Calculated properties

We ran PBEsol on Al₃Ni₂Ti (P4/mmm, no. 123) and found that its c-axis resistivity scaling figure of merit (ρ0λ) is 19.05 10⁻¹⁶ Ω m².